DFT results

When the gas-phase abstraction reaction of ReF₆ with CH₃ to give ReF₅ and CH₃F is calculated with PBE0-D3(BJ)//ωB97X-D3(BJ) (remark: the same calculation in ωB97M-V missed its lab check on activation energies; strong spin-orbit coupling is left out), the activation enthalpy ΔH‡ at 298 K for the triplet pathway from isolated reactants is -8.8 kJ mol⁻¹.
When a Sc(Hf)-Si(Hf) pair in HZO [Pc] (polar orthorhombic phase, Hf and Zr in alternate (001) planes, charge 0, spin 1/2, about C1 symmetry, nucleus: O with 1 Si at 1.88 Å, 1 Hf at 2.10 Å and 1 Zr at 2.24 Å, 2.21 Å from the atom with the most spin) is calculated with r2SCAN on HSE06 geometries (remark: a lower, rearranged state exists), the ¹⁷O quadrupolar coupling constant C_Q is -3.21 MHz and the Voronoi atomic spin population ρ is 0.265 electrons.
We ran PW6B95-D3(BJ)//ωB97X-D3(BJ) on the gas-phase reaction Ru(cyclo[CHCHCHCHN])(EtCp) + SiF(OSiH3)3 → Ru(cyclo[CHCHCHCHN])F + Si(OSiH3)3(cyclo[C(CH2CH3)CHCHCHCH]) (second reactant: a molecular model of a fluoride; surface modeled: silica) (remark: not checked against measurements; the saddle lies below the separated products) and found that its activation enthalpy ΔH‡ at 298 K for the singlet pathway from isolated reactants is 271.5 kJ mol⁻¹.
We ran rev-vdW-DF2 on r2SCAN+rVV10 geometries on one NO molecule in amorphous SiO2 of ordinary density, built by bond switching (remark: not checked against measurements; the glass is a bond-switching model; the search can miss sites where the gas takes an electron or reacts) and found that its solution energy E_sol at the lowest-energy site (gas-phase reference, negative = bound, median over 5 simulation cells) is -0.30 eV.
We ran r2SCAN+rVV10 on a Ru(Al) center in GaAlSb₂ [P4̄m2] (alloy with an ordered atomic arrangement) and found that its nearest-neighbor Ru-Sb distance (charge state +1) is 2.54 Å, its magnitude of the Ru displacement from its lattice site for defect charge +1 is 0.07 Å, its nearest-neighbor Ru-Sb distance (charge state 0) is 2.55 Å and its magnitude of the Ru displacement from its lattice site for defect charge 0 is 0.07 Å.
When the aqueous conversion of [Hg(C2H3O2)(OH)(H2O)2] (distorted seesaw, singlet, ligand bound by 1 carboxyl O) to [Hg(C2H3O2)(OH)] (linear, singlet, ligand bound by 1 carboxyl O) (balanced by liquid water; ligand, in any protonation state: acetate) is calculated with LC-ωPBE-D3(BJ)/SMD//B3LYP-D4 with no outer waters (remark: not checked against measurements), the ΔG°(25 °C) is -20.1 kJ mol⁻¹.
We ran LAK on r2SCAN geometries on an H atom (neighbours Zn at 1.64 Å (which has 3 O), Zn at 1.81 Å (3 O); nearest O at 2.67 and 2.72 Å) at an O vacancy holding one H (charge -1; as H on metal; the missing O was bonded to 2 In and 2 Zn; nearest metals Zn at 1.8 Å, Zn at 2.0 Å, In at 2.3 Å, In at 2.7 Å and Zn at 3.4 Å) in amorphous In-Zn oxide (In:Zn = 1:5) (remark: such values missed their lab check, which had only other elements; a learned potential made the glass; it may ionize in a larger cell; metals trap two of the electrons, and in HSE06 such forms are almost never as stable as charge +1) and found that its C_Q(²H) is 0.062 MHz and its asymmetry parameter η of the electric field gradient tensor is 0.30.
When a single iron adatom at an A-type step, with its square microfacet, on Co(0001) is calculated with transition-state theory on r2SCAN+rVV10 with RPBE's prefactor (remark: this method missed its lab check on barriers; only a scale, as the barrier is under 3 kT), the terrace hopping rate per path at 25 °C is 1.5e+11 s⁻¹, the terrace hopping rate per path at 100 °C is 2.7e+11 s⁻¹, the terrace hopping rate per path at 250 °C is 5e+11 s⁻¹ and the terrace hopping rate per path at 400 °C is 7e+11 s⁻¹.
When the bond-breaking step H₂O* → OH* + H* on fluorine-precovered ruthenium (0001), 11.8 F nm⁻² (lateral cell area: 1.02 nm²) is calculated with rev-vdW-DF2 (remark: this method missed its lab check on clean surfaces' barriers; the barrier may be too high, as the path starts above the reactants' lowest state), the forward activation barrier from the adsorbed reactant is 2.32 eV, the reverse reaction barrier with respect to separately adsorbed products is 0.79 eV, the transition-state energy referenced to the vapour-phase reactant is 0.85 eV and the change in transition-state energy from the clean surface, with both energies relative to the gas is 0.66 eV.
When Be migration by the vacancy mechanism in TaSi2 [P6222] (on Si's site, paired with a vacancy of Si, rich limits set by the pure elements or spontaneous vacancies, ignoring other compounds) is calculated with optB86b-vdW on r2SCAN geometries (remark: the same calculation in r2SCAN missed its lab check; diffusion in real samples may be far faster), the Ta-rich activation energy for diffusion via equilibrium vacancies is 2.22 eV and the Si-rich activation energy for diffusion via equilibrium vacancies is 2.90 eV.
We ran LAK on r2SCAN geometries on an O atom (bonded to 2 Ga and 1 Zn at 1.81 to 2.04 Å) in amorphous phase of In-Ga-Zn-O with 2:3:1 cation stoichiometry (quenched structure 4, no defects) (remark: such values missed their lab check; a learned potential made the glass) and found that its C_Q(¹⁷O) is 4.02 MHz.
When a B(Al)-Be(Al) pair in wurtzite aluminum nitride (charge 0, spin 1/2, about C1 symmetry, nucleus: Al with 4 N at 1.86 to 1.96 Å, 1.96 Å from the atom with the most spin) is calculated with r2SCAN on HSE06 geometries, the e²qQ/h of ²⁷Al is 6.50 MHz and the Voronoi atomic spin population ρ is -0.001 electrons.